* Na2PtSe2 (Cmc21), under uniaxial strain of +2.4% in the [010] direction, other dimensions fixed: r2SCAN calculated smallest direct gap 1.673 eV
* Sc2GaP (Cmcm), (001) plane strained biaxially by +1%: LDA volume 18 Å³ per atom
* La6IrO12 (R-3), uniaxially strained by +1.6% along [0001]: HSE06 volume 16 Å³ per atom
* CaBr3 (P-1): r2SCAN (remark: without LO-TO splitting) top optical phonon 236 cm⁻¹
* SrLa2Ag (P4mm): PET-OMat-S (machine-learned potential) (remark: without LO-TO splitting) top optical phonon 102 cm⁻¹
* K2MgGeTe4 (I-42m), fixed K2MgSnTe4 cell: B3PW91 calculated band gap 1.9 eV
* L12 MnNi3 (Pm-3m), +1.6% biaxial strain in the (001) plane: HSE12s (remark: doubtful) energy relative to the unstrained cell -54.13 meV/atom, mean in-plane stress, positive in tension -5.554 GPa
* TiRuAl6 (P4/mmm): HISS density of states within about 0.2 eV of the Fermi level 0.302 states/eV per atom
* scandium polonide (P63/mmc): PBEsol (remark: doubtful: it relaxed to a cell whose proportions differ from the given one's by over 8%) calculated band gap 0.0 eV
* Al4PAs3 (R3m), P = 2 GPa: PET-OMAD-S (machine-learned potential) mean lattice thermal conductivity at 300 K 43.16 W/(m K), lattice thermal conductivity across the c axis at 300 K 48.08 W/(m K), mean lattice thermal conductivity at 300 K with a single isotope of each element 43.16 W/(m K)
* In4Si3GeO14 (Pm): r2SCAN+rVV10 volume 12 Å³ per atom
* SrGaAlS4 (P4/nbm): r2SCAN mean electron mass 0.40 electron masses
* scheelite-type BaWO4 (I41/a), -1% biaxial strain in the (001) plane: BLYP calculated smallest direct gap 4.880 eV
* Cs6B2SO5 (Pm): PBEsol (remark: doubtful) hole mass (harmonic mean over directions) 4.645 m_e
* HfZrTa2V4Ge4 (I4mm): HSE06 density of states within about 0.4 eV of the Fermi level 0.331 states/eV per atom, highest zone-centre vibration of the computed cell 335.9 cm⁻¹
* BeAg2IBr3 (Cm): PBEsol volume 30 Å³ per atom
* Mg3Zn2STe4 (Cm): PBEsol energy of formation -0.7 eV per atom
* BeZn3Te4 (R3m): HSE06 volume 27 Å³ per atom
* Al2BiSbO8 (Immm): HSE06 density 6.711 g/cm³, mean distance to the nearest neighbour 1.937 Å, lattice constant a 6.153 Å, lattice constant b 6.356 Å, lattice constant c 6.487 Å, mean distance from Bi to its 6 nearest neighbours 2.063 Å
* Sc2Rh4CuPtB2 (I4/mmm): mBEEF density of states within about 0.4 eV of the Fermi level 0.356 states/eV per atom
* Mg2CuGa3 (Pmm2): rMS-RPBEl (remark: doubtful: it includes the strain energy of another functional's geometry) energy of formation -0.2 eV per atom
* MgHfIrTl (F-43m): HSE06 calculated smallest direct gap 1.528 eV, hole mass (harmonic mean over directions) 0.460 m_e, shear modulus (Hill average) 36.58 GPa, Young's modulus (Hill average) 101.3 GPa, elastic constant C11 157.4 GPa, elastic constant C12 140.6 GPa
* ScAlN2 (R-3m), -2.4% uniaxial strain along [11-20]: LDA calculated band gap 0.6 eV
* SrCdAsI (R-3m), +1% biaxial strain in the (0001) plane: r2SCAN+D3(BJ) lattice constant a 4.553 Å, lattice constant c 43.67 Å, density 5.106 g/cm³, mean distance to the nearest neighbour 2.993 Å, shortest distance from Cd to its first shell of neighbours 2.761 Å, longest distance from Cd to its first shell of neighbours 2.797 Å
* NaLi2Ac3Sb3H3 (R3): PBEsol (remark: doubtful) mean electronic relative permittivity 11.99, long-wavelength refractive index (mean over directions) 3.462
* Ru2GaAl (P4/mmm): PET-OMAD-S (machine-learned potential) shear modulus (Hill average) 94.93 GPa, Young's modulus (Hill average) 247.0 GPa, elastic constant C11 299.1 GPa, elastic constant C12 160.3 GPa, elastic constant C13 161.4 GPa, elastic constant C33 297.3 GPa
* AuIn5S4Se4 (P-42m), fixed AgIn5S4Se4 cell: HSE06 calculated smallest direct gap 1.083 eV
* ZrIn2Al (I4/mmm): r2SCAN density of states within about 0.2 eV of the Fermi level 0.319 states/eV per atom, mean Fermi velocity 6.846 10⁵ m/s, Drude plasma energy (mean over directions) 4.698 eV, Drude plasma energy (in the basal plane) 4.816 eV, Drude plasma energy (along c) 4.452 eV, resistivity times mean free path, ρλ (mean over directions) 17.71 10⁻¹⁶ Ω m²
* Rb2LaBiS4 (P2/m): vdW-DF3-opt1 calculated band gap 2.0 eV
* barium aluminum niobate (Fm-3m), uniaxially strained by +2% along [111]: PBEsol volume 13 Å³ per atom
* TiCuAl (Imma): MACE-MPA-0 (machine-learned potential) volume 15 Å³ per atom
* Pb4S3Te (Amm2): SevenNet-0 (machine-learned potential) energy of formation -0.5 eV per atom